First-principles data

crystal, case, method, remark, SD of E_form over sites (charge state -1) [eV]
single F-for-O substitution in a low-density model of amorphous InGaZnO4 at 5.53 g/cm³, "EF at the CBM, chemical potentials referenced to ½F2 and ½O2", HISS, "a learned potential made the glass; not checked against measurements; some of its traps are shallow in r2SCAN, and may ionise in a larger cell", 0.56